ε-Cu3Sn [Pmmn, #59], with the a axis shorter than b; GGA-PBEsol (remark: not checked against measurements); total Fermi surface area, summed over both spins 31.8 Å⁻²; ⟨vF⟩ 10.8 ×10⁵ m/s; N(EF) 0.259 states/(eV atom)
4H-Ag [P63/mmc]; r2SCAN+SOC (remark: not checked against measurements); total Fermi surface area, summed over both spins 35.5 Å⁻²; ⟨vF⟩ 14.7 ×10⁵ m/s; N(EF) 0.266 states/(eV atom)
ThCr2Si2-type Ir2Si2Y; LAK (remark: not checked against measurements); total Fermi surface area, summed over both spins 17.8 Å⁻²; ⟨vF⟩ 7.09 ×10⁵ m/s; N(EF) 0.358 states/(eV atom)
C40 Si2V; RPBE (remark: not checked against measurements); total Fermi surface area, summed over both spins 17.7 Å⁻²; ⟨vF⟩ 2.60 ×10⁵ m/s; N(EF) 0.731 states/(eV atom)
Al5Mo [R-3c, #167]; LAK (remark: not checked against measurements); total Fermi surface area, summed over both spins 14.2 Å⁻²; ⟨vF⟩ 7.01 ×10⁵ m/s; N(EF) 0.234 states/(eV atom)
Heusler AlHfPd2; GGA-PBEsol (remark: not checked against measurements; the lattice has imaginary phonons at 295 K in one or more functionals); total Fermi surface area, summed over both spins 28.1 Å⁻²; ⟨vF⟩ 5.16 ×10⁵ m/s; N(EF) 0.575 states/(eV atom)
MnP-type IrSi [Pnma, #62]; RPBE (remark: not checked against measurements; the lattice has imaginary phonons at 295 K in one or more functionals); total Fermi surface area, summed over both spins 18.7 Å⁻²; ⟨vF⟩ 4.64 ×10⁵ m/s; N(EF) 0.391 states/(eV atom)
D022 Ni3Ta; r²SCAN (remark: not checked against measurements); total Fermi surface area, summed over both spins 22.9 Å⁻²; ⟨vF⟩ 5.13 ×10⁵ m/s; N(EF) 0.365 states/(eV atom)
γ-CuTi; GGA-PBEsol (remark: not checked against measurements); total Fermi surface area, summed over both spins 28.9 Å⁻²; ⟨vF⟩ 4.24 ×10⁵ m/s; N(EF) 0.610 states/(eV atom)
In3Ni2 [P-3m1, #164]; r²SCAN (remark: not checked against measurements); total Fermi surface area, summed over both spins 20.9 Å⁻²; ⟨vF⟩ 7.99 ×10⁵ m/s; N(EF) 0.315 states/(eV atom)
Al2IrLi [Fm-3m, #225]; LAK (remark: not checked against measurements); total Fermi surface area, summed over both spins 36.1 Å⁻²; ⟨vF⟩ 9.12 ×10⁵ m/s; N(EF) 0.369 states/(eV atom)
φ-AgIn2; GGA-PBEsol (remark: not checked against measurements); total Fermi surface area, summed over both spins 32.7 Å⁻²; ⟨vF⟩ 12.7 ×10⁵ m/s; N(EF) 0.376 states/(eV atom)
NbRh3 [Pm-3m, #221]; TASK (remark: not checked against measurements); total Fermi surface area, summed over both spins 33.9 Å⁻²; ⟨vF⟩ 6.58 ×10⁵ m/s; N(EF) 0.514 states/(eV atom)
AuCu3-type LaSn3; RPBE (remark: not checked against measurements; the lattice has imaginary phonons at 295 K in one or more functionals); total Fermi surface area, summed over both spins 30.7 Å⁻²; ⟨vF⟩ 9.15 ×10⁵ m/s; N(EF) 0.693 states/(eV atom)
L12 Rh3Ta [Pm-3m, #221]; HSE (remark: not checked against measurements); total Fermi surface area, summed over both spins 26.9 Å⁻²; ⟨vF⟩ 7.78 ×10⁵ m/s; N(EF) 0.338 states/(eV atom)
SiTa2 [I4/mcm, #140]; r2SCAN+SOC (remark: not checked against measurements); total Fermi surface area, summed over both spins 13.1 Å⁻²; ⟨vF⟩ 4.21 ×10⁵ m/s; N(EF) 0.350 states/(eV atom)